First-principles data

According to HISS, a (10-11) slab of LaMg2As2 (film thickness ~10 Å, plane indexed on the ordered lattice) has a density of states within about 0.2 eV of the Fermi level of 0.408 states/eV per atom. At the r2SCAN level, the (0001) surface of Sc3Ga [P63/mmc] (9.8 Å film) shows a density of states within about 0.2 eV of the Fermi level of 1.440 states/eV per atom. According to r2SCAN, the (110) face of Al5Ti4 [I4/mmm, No. 139] (12.2 Å thin film) has a density of states within about 0.2 eV of the Fermi level of 0.893 states/eV per atom. At the HSE12s level, Pt2SnBi [P-6m2] shows a density of states within about 0.2 eV of the Fermi level of 0.323 states/eV per atom and a mean Fermi velocity of 10.45 10⁵ m/s. At the WC level, the (100) face of Ni2La3N3P2 [I4/mmm, No. 139] (7.5 Å thin film) shows a density of states within about 0.2 eV of the Fermi level of 0.532 states/eV per atom. According to r2SCAN, the (110) face of AlNiPdRh [F-43m, No. 216] (8.4 Å thin film) has a density of states within about 0.2 eV of the Fermi level of 0.685 states/eV per atom, a spin polarisation near the Fermi level of -66.66 % and a largest spin moment on one atom of 0.939 μB. At the HSE06+D3(BJ) level, a two-dimensional (2D) nanosheet of W4TaS8Se2 [Cm, No. 8] (1L) shows a density of states within about 0.2 eV of the Fermi level of 0.162 states/eV per atom. At the r2SCAN level, the (110) surface of Ti3SiO [Cmcm] (11.9 Å film) shows a density of states within about 0.2 eV of the Fermi level of 0.572 states/eV per atom. According to rMS-RPBEl, the (001) face of CuPt2 [Cmcm, No. 63] (5.8 Å thin film) has a density of states within about 0.2 eV of the Fermi level of 1.241 states/eV per atom. At the TM level, a (001) slab of InPdMg3 (roughly 9 angstroms thick, using the ordered phase's crystallographic axes, outermost indium atoms replaced by thallium) (remark: doubtful) shows a density of states within about 0.2 eV of the Fermi level of 0.556 states/eV per atom. At the AM05 level, the (110) surface of VPt4 [I4/m] (13.0 Å film) shows a density of states within about 0.2 eV of the Fermi level of 1.246 states/eV per atom. At the r2SCAN+SOC level, the (11-20) face of Ga5Sr [P6/mmm, No. 191] (11.4 Å thin film) (remark: doubtful) shows a density of states within about 0.2 eV of the Fermi level of 0.446 states/eV per atom. At the WC level, a (110) slab of In3Hf5 (approximately 11 Å thick, {100} in cubic notation, with magnesium replacing the outermost indium) shows a density of states within about 0.2 eV of the Fermi level of 1.221 states/eV per atom. According to HSE06, the (100) face of NiFeHf6 [I4/mmm, No. 139] (4.5 Å thin film) has a density of states within about 0.2 eV of the Fermi level of 0.856 states/eV per atom. At the PBEsol level, the (110) face of Co2HfSc [P4/mmm, No. 123] (6.6 Å thin film) (remark: doubtful) shows a density of states within about 0.2 eV of the Fermi level of 0.761 states/eV per atom. According to TASK, the (101) face of InPu [P4/mmm, No. 123] (10.5 Å thin film) has a density of states within about 0.2 eV of the Fermi level of 1.738 states/eV per atom, a spin polarisation near the Fermi level of 66.48 % and a largest spin moment on one atom of 5.861 μB. At the r2SCAN level, the (11-20) face of Ni2Co4Fe [R3m, No. 160] (6.1 Å thin film) shows a density of states within about 0.2 eV of the Fermi level of 0.805 states/eV per atom, a spin polarisation near the Fermi level of -68.69 % and a largest spin moment on one atom of 3.224 μB. According to PBEsol, the (010) face of Zr8N2O [C2/m, No. 12] (7.6 Å thin film) has a density of states within about 0.2 eV of the Fermi level of 0.802 states/eV per atom. At the HISS level, a (100) slab of MnBaN3 (film thickness ~8 Å, plane indexed on the ordered lattice) shows a density of states within about 0.2 eV of the Fermi level of 0.229 states/eV per atom. According to PBEsol+SOC, MnP-type FeAs [Pnma, No. 62] (remark: not the ground state) has a density of states within about 0.2 eV of the Fermi level of 0.756 states/eV per atom, a largest spin moment on one atom of 0.507 μB and a largest orbital moment on one atom, in size of 0.012 μB. When it is measured, the ordered moment is 0.51 μB (MnP type, for Fe, double helix). According to PBEsol, Zr6GeSb2 [P-62m, No. 189] has a density of states within about 0.2 eV of the Fermi level of 0.445 states/eV per atom, a shear modulus (Hill average) of 62.74 GPa, a Young's modulus (Hill average) of 161.4 GPa, an elastic constant C11 of 213.1 GPa, an elastic constant C12 of 97.02 GPa and an elastic constant C13 of 82.63 GPa. According to HSE06, the (101) face of Sc2S [P4/nmm, No. 129] (10.1 Å thin film) has a density of states within about 0.2 eV of the Fermi level of 0.648 states/eV per atom. At the HSE12 level, the (100) face of CoRhSrAs2 [I-4m2, No. 119] (3.9 Å thin film) shows a density of states within about 0.2 eV of the Fermi level of 0.225 states/eV per atom, a spin polarisation near the Fermi level of 31.87 % and a largest spin moment on one atom of 2.054 μB. According to HLE17, the (001) face of Ir2Mo [I41/amd, No. 141] (17.3 Å thin film) has a density of states within about 0.2 eV of the Fermi level of 0.858 states/eV per atom. According to PBEsol, a (001) slab of Al (~12 Å thick) has a density of states within about 0.2 eV of the Fermi level of 0.438 states/eV per atom. According to HSE06, the (11-20) face of Hf3C2 [R-3m, No. 166] (8.2 Å thin film) has a density of states within about 0.2 eV of the Fermi level of 0.418 states/eV per atom. At the HISS level, a (110) film of Zr3NbPd2 (about 10 Å thick ({110} on the underlying cubic axes), with Ni for the outermost Pd) shows a density of states within about 0.2 eV of the Fermi level of 0.842 states/eV per atom. According to PBEsol, Ba4Au3 [P-1] (remark: doubtful: it relaxed to a cell whose proportions differ from the given one's by over 8%) has a density of states within about 0.2 eV of the Fermi level of 0.628 states/eV per atom, a shear modulus (Hill average) of 8.57 GPa, a Young's modulus (Hill average) of 22.69 GPa, a Poisson's ratio (Hill average) of 0.324, a longitudinal speed of sound in a polycrystal of 2.200 km/s and a transverse speed of sound in a polycrystal of 1.123 km/s. According to WC, the (110) face of PdMoHf2 [Fm-3m, No. 225] (11.5 Å thin film) has a density of states within about 0.2 eV of the Fermi level of 0.747 states/eV per atom. According to r2SCAN, a (001) slab of CuNi (~12 Å thick) has a density of states within about 0.2 eV of the Fermi level of 0.986 states/eV per atom, a spin polarisation near the Fermi level of -61.85 % and a largest spin moment on one atom of 0.573 μB. According to r2SCAN, Pt2Co5 [C2/m, No. 12] has a density of states within about 0.2 eV of the Fermi level of 0.825 states/eV per atom, a spin polarisation near the Fermi level of -68.01 % and a largest spin moment on one atom of 1.975 μB. According to r2SCAN, the (10-11) face of AgPt [P-3m1, No. 164] (9.3 Å thin film) has a density of states within about 0.2 eV of the Fermi level of 0.763 states/eV per atom.